Simulation summary

Q: What does optB86b-vdW give for HfSSe (space group C2/m, monoclinic)?
A: The computed band gap is 0.37 eV.

Task: estimate the DFT (PBE) result for NiCu2 (space group I4/mmm, tetragonal) (+1.6% biaxial strain in the (001) plane).
Answer: computed band gap 0.00 eV